Simulation summary

Si: silicon with 1 N and 2 S added, and 4 Si removed, in charge state +1, structure 882c32 was studied in PBEsol, where its net change in energy since the start equals -0.91 eV.

Within PBEsol, HfO2: polar orthorhombic HfO2 with 1 N, 1 Ti and 1 H added, and 1 Hf and 2 O removed, in charge state +2, structure 1db7a5 is found to have a net change in energy since the start of 0.10 eV.